{"compound": "Cl-covered Si(110)", "system": "reaction PH3(g) + Cl* → PH2* + HCl(g) (exchange with a surface group; the two bonds swap partners) at a surface Si atom, 1.25 nm² cell", "method": "ωB97M-V//r²SCAN+rVV10 with a CCSD(T) cluster correction", "remark": "not checked against measurements; includes the strain of a crowded layer", "activation barrier (from the adsorbed state) [eV]": 3.43, "transition-state energy (relative to the separated reactants) [eV]": 3.23, "reverse barrier (from the adsorbed products) [eV]": 2.97, "overall barrier (largest rise from any state to a later one, desorption included) [eV]": 3.43}
{"compound": "amorphous SiO2 with 4.1 F per nm²", "system": "etch step (*O)SiF3 + ClF3(g) → *OClF2 + SiF4(g) (ClF3 breaking the last Si-O back bond; once the site has reacted with 1 HF), at the Si that starts bonded to F at 1.56, F at 1.57, F at 1.57 and O at 1.61 Å, whose 1.61 Å bond breaks, 1.45 nm² cell", "method": "HSE06-D3(BJ)//r²SCAN+rVV10", "remark": "r2SCAN+rVV10 missed its lab check on barriers; a lower path may exist; one patch of a glass that a learned potential made; one site of one small amorphous model; the surface is metastable, as it has a lower form", "activation barrier (from the adsorbed state) [eV]": 0.61, "transition-state energy (relative to the separated reactants) [eV]": 0.45, "overall barrier (largest rise from any state to a later one, desorption included) [eV]": 0.61}